binary-encounter-Bethe (BEB) theory on G0W0 levels//ωB97X-D3(BJ) predicts that gaseous Mg(NMe2)2 (name: bis(dimethylamido)magnesium) (remark: not checked against measurements) has a total electron-impact ionization cross section Q_ion(8 eV) of 0.0959 Å², a total electron-impact ionization cross section Q_ion(10 eV) of 0.963 Å², a total electron-impact ionization cross section Q_ion(12 eV) of 1.97 Å², a total electron-impact ionization cross section Q_ion(15 eV) of 4.11 Å², a total electron-impact ionization cross section Q_ion(20 eV) of 8.78 Å² and a total electron-impact ionization cross section Q_ion(30 eV) of 15.2 Å².

binary-encounter-Bethe (BEB) theory on G0W0 levels//ωB97X-D3(BJ) gives gaseous Ni(CO)(PF3) (name: carbonyl(trifluorophosphine)nickel) (remark: not checked against measurements) a total electron-impact ionization cross section Q_ion(8 eV) of 0.00442 Å², a total electron-impact ionization cross section Q_ion(10 eV) of 0.479 Å², a total electron-impact ionization cross section Q_ion(12 eV) of 0.997 Å², a total electron-impact ionization cross section Q_ion(15 eV) of 1.75 Å², a total electron-impact ionization cross section Q_ion(20 eV) of 3.61 Å² and a total electron-impact ionization cross section Q_ion(30 eV) of 7.40 Å².

binary-encounter-Bethe (BEB) theory on G0W0 levels//ωB97X-D3(BJ) predicts that gaseous Hf(OMe)3 (name: trimethoxohafnium) (remark: not checked against measurements) has a total electron-impact ionization cross section Q_ion(8 eV) of 0.472 Å², a total electron-impact ionization cross section Q_ion(10 eV) of 0.936 Å², a total electron-impact ionization cross section Q_ion(12 eV) of 1.97 Å², a total electron-impact ionization cross section Q_ion(15 eV) of 3.86 Å², a total electron-impact ionization cross section Q_ion(20 eV) of 8.02 Å² and a total electron-impact ionization cross section Q_ion(30 eV) of 13.8 Å².

binary-encounter-Bethe (BEB) theory on G0W0 levels//ωB97X-D3(BJ) gives gaseous AlMe(NMe2) (name: (dimethylamido)(methyl)aluminium) (remark: not checked against measurements) a total electron-impact ionization cross section Q_ion(8 eV) of 0.0972 Å², a total electron-impact ionization cross section Q_ion(10 eV) of 0.738 Å², a total electron-impact ionization cross section Q_ion(12 eV) of 1.54 Å², a total electron-impact ionization cross section Q_ion(15 eV) of 3.22 Å², a total electron-impact ionization cross section Q_ion(20 eV) of 6.80 Å² and a total electron-impact ionization cross section Q_ion(30 eV) of 11.6 Å².

binary-encounter-Bethe (BEB) theory on G0W0 levels//ωB97X-D3(BJ) gives gaseous RhCp(C2Me2)(CO) (name: (2-butyne)(carbonyl)(cyclopentadienyl)rhodium) (remark: not checked against measurements) a total electron-impact ionization cross section Q_ion(8 eV) of 0.198 Å², a total electron-impact ionization cross section Q_ion(10 eV) of 1.49 Å², a total electron-impact ionization cross section Q_ion(12 eV) of 3.39 Å², a total electron-impact ionization cross section Q_ion(15 eV) of 6.68 Å², a total electron-impact ionization cross section Q_ion(20 eV) of 13.7 Å² and a total electron-impact ionization cross section Q_ion(30 eV) of 23.6 Å².